Simulation summary

With SevenNet-l3i5 (machine-learned potential), we obtain for tetragonal CuZrGe [P4/nmm] a shear modulus (Hill average) of 47.33 GPa, a Young's modulus (Hill average) of 127.5 GPa, an elastic constant C11 of 179.1 GPa, an elastic constant C12 of 103.8 GPa, an elastic constant C13 of 120.6 GPa and an elastic constant C33 of 220.4 GPa.
Calculations on monoclinic LuYGe₂O₇ [C2] with PBEsol yield a volume of 13.7 Å³ per atom.
With HSE06, we obtain for Au2In3Ag [P-4m2] a lowest optical phonon at the zone centre (negative if imaginary) of 45.88 cm⁻¹.
Calculations on SrRhSb [P63/mmc] with PET-OMAD-S (machine-learned potential) (remark: without LO-TO splitting) yield a top optical phonon of 230 cm⁻¹.
Calculations on rhombohedral SiCl₃ [R3̄] (under 2 GPa) with HSE06+D3 yield a lowest optical phonon at the zone centre (negative if imaginary) of 41.64 cm⁻¹.
Calculations on rhombohedral Hg₄MgS₄Se [R3m] with PBEsol+D3(BJ) yield an energy of formation of -0.46 eV per atom.
With r2SCAN, we obtain for monoclinic HgZnTeSe [Cm] an energy of formation of -0.44 eV per atom.
Calculations on Fe3Ni [P63/mmc] with HSE06 (remark: not the ground state; doubtful: the run may have ended in a false, metastable or unconverged electronic or spin state) yield a lowest optical phonon at the zone centre (negative if imaginary) of -624.5 cm⁻¹.
With PET-OMat-S (machine-learned potential), we obtain for tetragonal ZnMgO₂ [P4̄m2] (+1% isotropic strain within the (001) plane) a mean lattice thermal conductivity at 300 K of 28.46 W/(m K), a lattice thermal conductivity across the c axis at 300 K of 32.68 W/(m K), a lattice thermal conductivity along the c axis at 300 K of 20.03 W/(m K) and a mean lattice thermal conductivity at 300 K with a single isotope of each element of 30.30 W/(m K).
With PET-OMat-S+D3(BJ) (machine-learned potential), we obtain for trigonal HfSSe [P3m1] (-2.4% biaxial strain in (0001), no Poisson relaxation) an energy relative to the unstrained cell of 12.86 meV/atom and a mean in-plane stress, positive in tension of -3.911 GPa.
With rev-vdW-DF2, we obtain for orthorhombic Ga₂ZrHf₅N₂ [Amm2] a theoretical band gap of 0.00 eV.
With PBEsol, we obtain for orthorhombic ZnMgSe₂ [Pmc2₁] a bulk modulus of 55 GPa.